Computed values

bare Mo(110) slab, surface Mo atom (bonded to 10 Mo, and to Cl of the adsorbate; level with the adsorbate-free surface's top heavy atom; one of 4 alike) beside intact adsorbed HfCp2Cl2, adsorbed at an areal density of 0.89/nm² by r²SCAN ΔSCF on r²SCAN+rVV10 geometries (remark: its lab check passed, but had no case like this; at best metastable, as a reacted form is lower) => molybdenum 3d5/2 electron binding energy below the Fermi level after calibration against a single experimental peak 227.69 eV, ΔE<sub>B</sub>(Mo 3d5/2) relative to the substrate line -0.21 eV, Mo 3d5/2 core-level shift excluding final-state screening, relative to the same line of the substrate -0.06 eV, Mo 3d5/2 final-state shift vs. the substrate line -0.15 eV
low-cristobalite SiO<sub>2</sub> (101) facet terminated by single silanols at 4.9/nm², Mo atom (in Cl3H3MoN2; bonded to N and 3 Cl, and to O of the surface) of the adsorbed product of the step O-MoCl4* + N2H4 → O-MoCl3(NHNH2)* + HCl (earlier: MoCl5 binds at O-H and loses Cl as HCl), adsorbed at an areal density of 0.61/nm² by HSE06 ΔSCF on r²SCAN+rVV10 geometries (remark: its lab check passed, but had no case like this; its calibration, in a metal, may not carry over; the product may have lower forms; about the mean of a spin-split line; functionals disagree widely; less sure for a transition metal in a compound) => Mo 3d5/2 core-electron binding energy (CEBE) from the adsorbate-free substrate's vacuum level on a scale anchored to one measured line 237.60 eV